Calculated properties

La$_{2}$Pd$_{3}$GaSi$_{4}$ in #115 by r2SCAN → nearest-neighbour bond length d(Pd–Si) 2.45 angstrom, nearest-neighbour bond length d(Ga–Si) 2.55 angstrom, nearest-neighbour bond length d(La–Si) 3.24 angstrom
Ca$_{2}$IrGa$_{6}$ in #12 by r2SCAN → width of the hyperbolic frequency range 0.00 eV, average interband dielectric loss factor ε″ over the 800–2500 nm band 36
WCoRu in #46 by r2SCAN → distance between nearest cobalt atoms 2.33 angstrom, nearest-neighbour bond length d(W–Ru) 2.47 angstrom
La$_{2}$C$_{2}$Cl in #15 by r2SCAN → elastic constant C$_{46}$ -11.5 GPa
IrY6I10 in P-1 by r2SCAN+rVV10 → shear modulus 14.3 GPa, elastic modulus (E) 35.1 GPa, negative ratio of transverse to axial strain 0.23, density ρ 5.29 g/cm^3, bulk modulus under hydrostatic loading 21.1 GPa, Ranganathan–Ostoja-Starzewski anisotropy index 0.40
ordered In$_{2.5}$Ga$_{0.5}$F$_{4}$ in #82 by r2SCAN shifted to the HSE06 gap → E$_{onset}$ (direct absorption, α = 1/μm) 3.17 eV, calculated E$_{onset}$ − E$_{g}$ 0.06 eV, E$_{onset}$ (direct absorption, α = 10/μm) 3.25 eV, α$_{direct}$ at λ = 589 nm 0.00 per μm, ideal solar cell efficiency for a 0.5 μm thick absorber with direct absorption only 2.9 %
DyLa2Tl3Te6 in C2/m by HSE06 (remark: 4f levels left out) → calculated band gap 1.2 eV
CuZn$_{2}$Ga$_{6}$ in #146 by r2SCAN → mean net atomic charge of Cu from Bader analysis -0.30 e, mean net atomic charge of Zn from Bader analysis 0.01 e, mean net atomic charge of Ga from Bader analysis 0.05 e
Ca$_{3}$Ir$_{2}$Si$_{4}$ in #12 by r2SCAN → volume per atom 20 A^3/atom
C$_{8}$H$_{8}$BrClO in #14 by r2SCAN+rVV10 → calculated lowest direct bandgap 3.55 eV
YFe$_{9}$Al$_{2}$ in #127 by r2SCAN → formation energy from the elements -0.1 eV/atom
Pd$_{3}$S$_{4}$ in #227 by r2SCAN → volume per atom 18 A^3/atom
Rb$_{2}$K$_{2}$HgBi$_{2}$ in #166 by r2SCAN with spin–orbit coupling → bandgap (r2SCAN, SOC included) 0.44 eV
DyNi4Cd in F-43m by r2SCAN → electronic DOS at the Fermi energy 0.51 per eV per atom
TaNbW$_{4}$Mo$_{2}$ in #115 by r2SCAN → mean Ta Bader volume 14.3 Å³, mean Nb Bader volume 13.7 Å³, mean W Bader volume 17.5 Å³, mean Mo Bader volume 15.9 Å³
CdAs$_{2}$ in #92 by HSE06 → calculated lowest direct bandgap 1.55 eV, calculated E$_{gap}$ with SO coupling 1.51 eV; vs observed: CdAs2 (I4122): band gap = 1.0 eV (298 K)
BaSr$_{3}$Ni in #221 by r2SCAN → net magnetic moment μ 0.1 Bohr magnetons per atom
BaSrAm$_{2}$O$_{6}$ in #11 by r2SCAN → m$_{e}$* (DOS) 4.1 m₀, CB effective density of states at room temperature 2.1e+20 cm^-3, energy difference from the first conduction band to the next with the same spin 0.17 eV, m$_{h}$* 3.5 m₀, hole DOS effective mass 5.8 m₀, effective density of states at the valence band edge at room temperature 3.5e+20 cm^-3
CuAsTeSe in #160 by r2SCAN shifted to the HSE06 gap with spin–orbit coupling → long-wavelength index of refraction 4.26, ion-clamped dielectric constant 18.1, n at 589 nm 3.33, long-wavelength birefringence 0.802, birefringence at 589 nm 0.636, E$_{onset}$ (direct absorption, α = 1/μm) 0.76 eV
Cs$_{3}$NdAc$_{2}$Se$_{6}$ in #12 by r2SCAN+rVV10 → nearest-neighbour bond length d(Nd–Se) 3.00 angstrom, nearest-neighbour bond length d(Ac–Se) 3.12 angstrom, nearest-neighbour bond length d(Cs–Se) 3.61 angstrom
CsPbAlSe$_{3}$ in #63 by r2SCAN+rVV10 → V$_{zz}$(Al) -3.09 ×10²¹ V/m², η$_{Q}$(Al) 0.27, Al quadrupolar coupling magnitude 10.9 MHz, highest NQR transition frequency for Al 3.24 MHz
C$_{30}$H$_{24}$CoN$_{4}$O$_{14}$ in #2 by HSE06 → calculated lowest direct bandgap 2.63 eV
YRhCu in #187 by r2SCAN → L* value 79, redness (a*) 2, b* coordinate in CIELAB colour space -2, CIELAB chroma C* 2
NiRh$_{4}$Zn$_{2}$Sn in #123 by r2SCAN → calculated E$_{gap}$ with SO coupling 0.00 eV